formula; symmetry; method; result
Cs2CaYBr6; #160; r2SCAN; computed band gap 0.63 eV
ZnCo2S4; Pmn21; r²SCAN+rVV10; "maximum atomic magnetic moment μ_max 2.10 μB; μ0M 0.00 T; spin polarization ratio at the Fermi energy (absolute value) 0.0 %; ferromagnetic stabilization energy relative to the lowest competing magnetic order -182.6 meV per magnetic atom"
HfIrSn; #216; r2SCAN; "energy relative to competing phases -32 meV/atom; D(EF) 1.18 per eV per atom"
Na2RuVO6; #225; r2SCAN; V/N 10.7 Å3/atom